## CaZn2F6 [C2/m]
r2SCAN results
hole mass (along b): 2.5 m_e
hole mass (at 11° from [101]): 3.5 m_e
hole mass (at 13° from [10−1]): 43 m_e

## Zr2Br3Cl [Pmn21]
r2SCAN+rVV10 results
hole mass (along b): 0.98 m_e
hole mass (along a): 1.1 m_e
hole mass (along c): 1.3 m_e

## BiMgGaS4 [Imma, #74]
r2SCAN results
hole mass (along c): 0.31 m_e
hole mass (along a): 0.89 m_e
hole mass (along b): 1.6 m_e

## KLiWF6 [C2/c]
r2SCAN+U results
hole mass (at 3° from a): 20 m_e
hole mass (along b): 42 m_e

## Ga2Te3 [I41md, #109]
r2SCAN+rVV10 results
hole mass (in the ab plane): 0.48 m_e
hole mass (along c): 1.4 m_e
measured: Ga2Te3 (α, cubic, F-43m): hole mass 0.23 m_e

## Ag2GaAlS4 [I-4, #82]
r2SCAN results
hole mass (in the ab plane): 1.7 m_e
hole mass (along c): 1.5 m_e

## CsLi3Np2S6 [C2/m]
r2SCAN+rVV10 results
hole mass (along b): 0.84 m_e
hole mass (along a): 4.6 m_e
hole mass (normal to the ab plane): 47 m_e

## Tl2AgICl6 [C2/m, #12]
r2SCAN+rVV10 results
hole mass (along b): 0.20 m_e
hole mass (at 12° from the normal to the bc plane): 0.62 m_e
hole mass (at 12° from c): 1.5 m_e

## NaAg(CO3)2 [R-3]
r2SCAN results
hole mass (in the ab plane): 2.8 m_e

## GaS [P-6m2, #187]
r2SCAN+rVV10 results
hole mass (in the ab plane): 2.5 m_e
hole mass (along c): 0.21 m_e

## MnVO4 [Cm]
r2SCAN+U results
hole mass (along b): 1.9 m_e
hole mass (along c): 11 m_e

## Rb2CuBr2Cl4 [I4/mmm]
r2SCAN+rVV10 results
hole mass (in the ab plane): 1.1 m_e

## SrYScTe4 [P2/m, #10]
r2SCAN+rVV10 results
hole mass (along a): 0.21 m_e
hole mass (along b): 0.40 m_e
hole mass (normal to the ab plane): 1.2 m_e

## SrWO4 [P21/c, #14]
r2SCAN results
hole mass (at 14° from the normal to the bc plane): 7.0 m_e
hole mass (along b): 12 m_e
hole mass (at 14° from c): 24 m_e

## Lu15ScO24 [C2, #5]
r2SCAN results
hole mass (at 13° from the normal to the bc plane): 3.3 m_e
hole mass (at 13° from c): 4.1 m_e
hole mass (along b): 4.2 m_e

## NdCrO3 [Pnma]
r2SCAN+U results
hole mass (along a): 3.6 m_e
hole mass (along b): 4.0 m_e
hole mass (along c): 4.5 m_e

## BaNb3O7N [Cm, #8]
r2SCAN results
hole mass (along b): 1.9 m_e

## SrV2O5 [Pmmn, #59]
r2SCAN+U results
hole mass (along a): 2.6 m_e

## C8H7ClO2S [P21/c, #14]
r2SCAN+rVV10 results
hole mass (at 10° from a): 5.4 m_e
hole mass (at 10° from the normal to the ab plane): 26 m_e
hole mass (along b): 49 m_e

## CaV2O4 [P1, #1]
r2SCAN+U results
hole mass (along [1−10]): 2.8 m_e

## C30H24CoN4O8 [P-1, #2]
r2SCAN+rVV10 results
hole mass (along [011]): 6.0 m_e

## C10H4F4O2 [P-1, #2]
r2SCAN+rVV10 results
hole mass (at 13° from [101]): 25 m_e
hole mass (at 16° from [11−1]): 33 m_e
hole mass (at 12° from [011]): 48 m_e

## Ag3RuI2F6 [C2/m, #12]
r2SCAN results
hole mass (along b): 0.81 m_e
hole mass (at 11° from the normal to the ab plane): 0.98 m_e
hole mass (at 11° from a): 1.4 m_e

## CaS2O6 [R3, #146]
r2SCAN+rVV10 results
hole mass (in the ab plane): 12 m_e
hole mass (along c): 1.2 m_e